{"compound": "Mg5Zn3O8", "space_group": "P2/m", "method": "DFT-HSE06", "calculated largest gap near EF [eV]": 4.757, "calculated E_gap (HOMO-LUMO) [eV]": 4.757}